Within DFT-r2SCAN, BPrPt₄ (space group P6/mmm) is found to have an electric field gradient Vzz at B of -0.34 ×10²¹ V/m², an absolute value of eQV_zz/h at the boron nucleus of 0.338 MHz and a frequency of the uppermost B NQR line of 0.169 MHz. F₆FeKOPb (space group P2₁/m) was studied in DFT-HSE06, where its calculated smallest valence-to-conduction band separation at the same k-point equals 4.14 eV and its calculated band gap with SOC equals 4.15 eV. Within r2SCAN+SOC, C₈H₁₆Au₂N₈Zn (space group C2/m) is found to have a Seebeck coefficient α (undoped, direction of maximum σ, T = 900 K) of 26 μV/K. FeMnNbTi (space group P4mm) was studied in r2SCAN+SOC, where its anisotropy constant K equals 0.031 MJ/m³ and its MAE equals 0.011 meV per magnetic atom. Ir-193 Moessbauer spectrometry of Ir₂Mg₈Ni (space group C2/m) was studied in DFT-r2SCAN, where its QS(Ir) equals 0.86 mm/s, its electric field gradient Vzz at Ir equals 4.99 ×10²¹ V/m² and its quadrupole asymmetry parameter for iridium equals 0.87. Cs₂HgS₈U₃ (space group Cm) was studied in r2SCAN+rVV10, where its electric field gradient Vzz at Hg equals -10.7 ×10²¹ V/m², its quadrupole asymmetry parameter for mercury equals 0.73, its absolute value of eQV_zz/h at the mercury nucleus equals 100 MHz and its frequency of the uppermost Hg NQR line equals 54.3 MHz. Valence-band holes in Li₂O₄Te (space group P4₁22) was studied in HSE06+SOC (remark: The holes are so heavy that they may hop rather than move in bands, which the calculation assumes), where its (PF/τ)_max (300 K) equals 8.1 ×10¹⁰ W/(m K² s), its (PF/τ)_max (600 K) equals 10 ×10¹⁰ W/(m K² s) and its (PF/τ)_max (900 K) equals 11 ×10¹⁰ W/(m K² s). C₁₅H₁₁ClN₄ (space group P1̄) was studied in r2SCAN+rVV10 shifted to the HSE06 gap, where its reciprocal dispersive power equals 4.7. A zinc atom occupying a magnesium lattice site (Zn_{Mg}) in α-PbO2-type F₂Mg (growth conditions giving the lowest defect formation energy) was studied in r2SCAN with HSE06 band edges (remark: further charges may be stable), where its E_f(q = 0, EF = E_VBM) equals 0.03 eV. L12-ordered CuPt₃ was studied in DFT-r2SCAN, where its electric field gradient Vzz at Pt equals -3.53 ×10²¹ V/m² and its quadrupole asymmetry parameter for platinum equals 0.00. BaSr3Pt (space group I4mm) was studied in r2SCAN+rVV10, where its electric field gradient Vzz at Pt equals 7.81 ×10²¹ V/m² and its quadrupole asymmetry parameter for platinum equals 0.00. Within DFT-r2SCAN, Al₂GaSr₈ (space group C2/m) is found to have a quadrupole asymmetry parameter for gallium of 0.13.